First-principles data

formula; space group; method; remark; result
Eu2ZrNb2O10; C2/c; DFT-r2SCAN; the magnetic order is undecided; "largest atomic moment 5.95 μB; magnetisation 0.00 T; lead of parallel spins over the best other order 0.0 meV per magnetic atom"
monoclinic Cu₂PtCl₆; P2₁/c, No. 14; r2SCAN+rVV10; -; net magnetic moment 0.00 μB per atom
cubic Sc₂Ni₆B; Fm3̄m, No. 225; DFT-PBE; -; theoretical band gap 0.00 eV
HfNi2Si3; I4/mmm; DFT-r2SCAN; -; formation energy -0.66 eV per atom
tetragonal TaI₄Br; P4/n, No. 85; r2SCAN+D4; -; formation energy -0.60 eV per atom
cubic Co₄Be₃Si; Im3̄m, No. 229; DFT-r2SCAN; -; volume 8.9 Å³ per atom
LiBaFeSe3; C2/m; r2SCAN+rVV10; -; volume 25.1 Å³ per atom
orthorhombic CsAu₂As; Pnma, No. 62; DFT-r2SCAN; -; volume 32.8 Å³ per atom
rhombohedral Mg₂Ru₅Sb₃; R3̄m, No. 166; DFT-r2SCAN; -; net magnetic moment 0.00 μB per atom
tetragonal CsSrBi; P4/nmm, No. 129; DFT-HSE06; -; theoretical band gap 1.40 eV
rhombohedral FeVO₃; R3c, No. 161; PBE+U; -; volume 10.5 Å³ per atom
TiNb2Ni9; I4/mmm; DFT-r2SCAN; -; volume 11.9 Å³ per atom